First-principles data

Q: What does transition-state theory with Eckart tunneling on PW6B95-D3(BJ)//ωB97X-D3(BJ) give for the gas-phase conversion of CoCl2 to Co(HCOO)Cl via protonolysis by HCOOH with release of HCl (remark: the same calculation in ωB97M-V missed its lab check on rates; overstated, as the saddle lies below the reactants)?
A: The log10 k_HPL at 100 °C (k in cm³/molecule/s) is -10.8, the log10 k_HPL at 200 °C (k in cm³/molecule/s) is -11.2, the log10 k_HPL at 300 °C (k in cm³/molecule/s) is -11.5 and the log10 k_HPL at 400 °C (k in cm³/molecule/s) is -11.7.

Task: estimate the transition-state theory with Eckart tunneling on r²SCAN-D4//ωB97X-D3(BJ) result for the gas-phase ligand exchange Ti(N(CH3)2)3Cp + AlCl3 → Ti(N(CH3)2)2CpCl + Al(N(CH3)2)Cl2 (remark: not checked against measurements; in ωB97M-V at 300 °C it's limited by collisions, so only an upper bound; overstated, as the saddle lies below the reactants).
Answer: log10 k_HPL at 100 °C (k in cm³/molecule/s) -9.6, log10 k_HPL at 200 °C (k in cm³/molecule/s) -9.6, log10 k_HPL at 300 °C (k in cm³/molecule/s) -9.5 and log10 k_HPL at 400 °C (k in cm³/molecule/s) -9.5

Task: estimate the transition-state theory with Eckart tunneling on ωB97M-V//ωB97X-D3(BJ) result for the gas-phase conversion of Ta(OH)2F3 to Ta(OH)3F2 via protonolysis by H2O with release of HF (remark: this method missed its lab check on rates).
Answer: log10 k_HPL at 100 °C (k in cm³/molecule/s) -15.7, log10 k_HPL at 200 °C (k in cm³/molecule/s) -14.9, log10 k_HPL at 300 °C (k in cm³/molecule/s) -14.5 and log10 k_HPL at 400 °C (k in cm³/molecule/s) -14.1

Task: estimate the transition-state theory with Eckart tunneling on r²SCAN-D4//ωB97X-D3(BJ) result for the gas-phase protolysis AlCl2F + HCl → AlCl3 + HF (remark: the same calculation in ωB97M-V missed its lab check on rates; overstated, as the saddle lies below the reactants).
Answer: log10 k_HPL at 100 °C (k in cm³/molecule/s) -13.6, log10 k_HPL at 200 °C (k in cm³/molecule/s) -12.7, log10 k_HPL at 300 °C (k in cm³/molecule/s) -12.2 and log10 k_HPL at 400 °C (k in cm³/molecule/s) -11.9

Q: What does transition-state theory with Eckart tunneling on PW6B95-D3(BJ)//ωB97X-D3(BJ) give for the gas-phase conversion of Al(CH3)2Cl to Al(CH3)2Br via protonolysis by HBr with release of HCl (remark: the same calculation in ωB97M-V missed its lab check on rates; overstated, as the saddle lies below the reactants)?
A: The log10 k_HPL at 100 °C (k in cm³/molecule/s) is -11.9, the log10 k_HPL at 200 °C (k in cm³/molecule/s) is -12.2, the log10 k_HPL at 300 °C (k in cm³/molecule/s) is -12.3 and the log10 k_HPL at 400 °C (k in cm³/molecule/s) is -12.4.

Task: estimate the transition-state theory with Eckart tunneling on r²SCAN-D4//ωB97X-D3(BJ) result for the gas-phase silylation SnCl2 + Si2Cl6 → Sn(SiCl3)Cl + SiCl4 (remark: not checked against measurements).
Answer: log10 k_HPL at 100 °C (k in cm³/molecule/s) -33.5, log10 k_HPL at 200 °C (k in cm³/molecule/s) -29.7, log10 k_HPL at 300 °C (k in cm³/molecule/s) -27.2 and log10 k_HPL at 400 °C (k in cm³/molecule/s) -25.4

Task: estimate the transition-state theory with Eckart tunneling on r²SCAN-D4//ωB97X-D3(BJ) result for the gas-phase protolysis Ru(MeCp)2 + CH3OH → Ru(CH3O)(MeCp) + MeCpH (MeCpH: 1-methylcyclopentadiene) (remark: the same calculation in ωB97M-V missed its lab check on rates).
Answer: log10 k_HPL at 100 °C (k in cm³/molecule/s) -40.0, log10 k_HPL at 200 °C (k in cm³/molecule/s) -33.1, log10 k_HPL at 300 °C (k in cm³/molecule/s) -29.0 and log10 k_HPL at 400 °C (k in cm³/molecule/s) -26.5

Task: estimate the transition-state theory with Eckart tunneling on PBE0-D3(BJ)//ωB97X-D3(BJ) result for the gas-phase insertion reaction of SiCl2 with VOCl3 giving VO(SiCl3)Cl2 (remark: the same calculation in ωB97M-V missed its lab check on rates; part of the path wasn't followed, so the barrier may be higher; overstated, as the saddle lies below the reactants; may be far slower at low pressure).
Answer: log10 k_HPL at 100 °C (k in cm³/molecule/s) -13.7, log10 k_HPL at 200 °C (k in cm³/molecule/s) -13.9, log10 k_HPL at 300 °C (k in cm³/molecule/s) -14.0 and log10 k_HPL at 400 °C (k in cm³/molecule/s) -14.1